Computed values

Crystal  Space group  System  Method  Remark  ΔE_f [eV]
trigonal Y2H2BrI3  P3m1  neutral iodine-site vacancy (V_{I}) (site 1 of 3), 32 atoms per supercell, pure elements as reference  PET-OMat-S (machine-learned potential)  doubtful: it includes the strain energy of another functional's geometry  2.7